Simulation summary

When hexagonal Ni6MoSi6 (P6/mmm) (biaxially strained by +1.2% in the (0001) plane) is calculated with GGA-PBE, the lattice constant a is 4.936 Å, the lattice constant c is 7.478 Å, the density is 6.491 g/cm³, the mean distance to the nearest neighbour is 2.375 Å, the shortest distance from Ni to its first shell of neighbours is 2.349 Å and the longest distance from Ni to its first shell of neighbours is 2.553 Å.

When orthorhombic ThAu (Cmcm) (biaxially strained by +3% in the (001) plane) is calculated with r²SCAN, the lattice constant a is 3.967 Å, the lattice constant b is 12.17 Å, the lattice constant c is 4.415 Å, the density is 13.37 g/cm³, the mean distance to the nearest neighbour is 2.995 Å and the shortest distance from Au to its first shell of neighbours is 2.893 Å.

When monoclinic ordered SnS0.5Te0.5 (Pm) (biaxially strained by +1.5% in the (010) plane) is calculated with GGA-PBEsol, the lattice constant a is 4.508 Å, the lattice constant b is 4.192 Å, the lattice constant c is 6.298 Å, the density is 5.568 g/cm³, the mean distance to the nearest neighbour is 2.761 Å and the shortest distance from S to its first shell of neighbours is 2.629 Å.

When rhombohedral ordered Hf0.4Zr0.6N (R-3m) is calculated with GGA-PBEsol, the lattice constant a is 3.197 Å, the lattice constant c is 39.38 Å, the density is 10.01 g/cm³, the mean distance to the nearest neighbour is 2.248 Å, the shortest distance from N to its first shell of neighbours is 2.230 Å and the longest distance from N to its first shell of neighbours is 2.300 Å.

We ran GGA-PBEsol on theta-Ga2Cu and found that its lattice constant a is 4.128 Å, its lattice constant c is 2.834 Å, its density is 6.982 g/cm³ and its mean distance to the nearest neighbour is 2.503 Å. As measured, Ga2Cu (P4/mmm) has a = 2.83, c = 5.839 Å (θ, tetragonal).

When tetragonal RbNdFe4As4 (P4/mmm) is calculated with GGA-PBE, the lattice constant a is 3.984 Å and the lattice constant c is 12.28 Å.

When orthorhombic GdOF (Fddd) is calculated with PBE+U, the lattice constant a is 7.583 Å, the lattice constant b is 8.983 Å and the lattice constant c is 11.00 Å.

When triclinic CdHg5Te6 (P1) is calculated with r²SCAN, the lattice constant a is 4.607 Å, the lattice constant b is 8.134 Å, the lattice constant c is 11.23 Å, the density is 8.004 g/cm³ and the mean distance to the nearest neighbour is 2.723 Å.